First-principles data

With GGA-PBEsol, we obtain for hexagonal Ti2AgCuAl2 in P-6m2 a volume of 15.3 Å3/atom.
Calculations on orthorhombic Hf2Nb2CN3 in Pmmm with AM05 yield a volume of 11.0 Å3/atom.
Calculations on ReAlSn in I4mm with r²SCANh yield a volume of 16.2 Å3/atom.
Calculations on orthorhombic ordered Ga0.2Al0.8P0.2As0.8 in Imm2 (at 3 GPa) with HSE yield a volume of 21.6 Å3/atom.
With AM05, we obtain for tetragonal Mg4AuGa in I422 a volume of 19.9 Å3/atom.
With r²SCAN+D3(BJ), we obtain for trigonal ordered Zr0.5Ti0.5N in P-3m1 a volume of 10.7 Å3/atom.
With GGA-PBEsol, we obtain for trigonal In2AlN3 in P3m1 (at 15 GPa) a volume of 12.7 Å3/atom.
With optB88-vdW, we obtain for tetragonal BaZn4Si3 in P4/mmm a volume of 19.4 Å3/atom.
With GGA-PBEsol, we obtain for orthorhombic In2Te in Cmcm a volume of 29.4 Å3/atom.
With r²SCAN+SOC, we obtain for SrPtCu in P-6m2 a volume of 22.5 Å3/atom.
Calculations on tetragonal MnNbPt2 in P4/mmm with r²SCAN+rVV10 yield a volume of 15.1 Å3/atom.
With r²SCAN+D3(BJ), we obtain for InAlS3 in R3m (+2.25% biaxial strain in the (0001) plane) a volume of 22.3 Å3/atom.